With PBEsol on HSE06 geometries, we obtain for La on Hf's site next to W on Hf's site in HfZrO4 (Pc) (polar orthorhombic phase, Hf and Zr in alternate (001) planes, charge -1, spin 1, about C1 symmetry) a summed spin population Σρ(Hf) of 0.03 electrons, a summed spin population Σρ(La) of 0.01 electrons, a summed spin population Σρ(O) of 0.47 electrons, a summed spin population Σρ(W) of 1.37 electrons and a summed spin population Σρ(Zr) of 0.12 electrons. With DD-PBE0 on HSE06 geometries, we obtain for Hf on Si's site next to S on O's site in α-quartz SiO2 (P3221) (charge -1, spin 1/2, about C1 symmetry) (remark: this charge is never the stable one) a summed spin population Σρ(Hf) of 0.43 electrons, a summed spin population Σρ(O) of 0.24 electrons, a summed spin population Σρ(S) of 0.12 electrons and a summed spin population Σρ(Si) of 0.21 electrons. With PBEsol on HSE06 geometries, we obtain for a complex of an oxygen vacancy and hafnium-site tungsten in monoclinic HfO₂ (charge -2, spin 1, on the O site with 3 Hf at a mean 2.08 Å, about C1 symmetry) (remark: the ground state is unsure) a summed spin population Σρ(Hf) of 0.34 electrons, a summed spin population Σρ(O) of 0.52 electrons and a summed spin population Σρ(W) of 1.14 electrons. Calculations on a complex of a silicon antisite on the hafnium site and a silicon antisite on the hafnium site in zircon-type HfSiO₄ (charge +3, spin 3/2, about C1 symmetry) with PBEsol on HSE06 geometries yield a summed spin population Σρ(Hf) of -0.03 electrons, a summed spin population Σρ(O) of 3.06 electrons and a summed spin population Σρ(Si) of -0.02 electrons.